At the HSE level, Li2ScBS4 in I-4 (on the lattice of Li2AlBS4) shows a lowest optical phonon at the zone centre (negative if imaginary) of 108.4 cm⁻¹.
At the MS2 level, KRhS2 in R-3m (remark: doubtful: it includes the strain energy of another functional's geometry) shows a formation energy of -0.88 eV/atom.